Calculated properties

compound	symmetry	theory	average volume per atom [A^3/atom]
Ti3Fe5RuGe3	Imm2	BEEF-vdW	12.5
V3MoN4	P-6m2	PET-OMAD-S (machine-learned potential)	8.7